Task: estimate the PBEsol result for InGaAl3Sb5 (space group Imm2, No. 44).
Answer: calculated band gap 0.58 eV

Q: What does r2SCAN give for the V5Ni (010) surface (space group Cmmm, No. 65) (12.0 Å thick)?
A: The density of states within about 0.2 eV of the Fermi level is 1.435 states/eV per atom.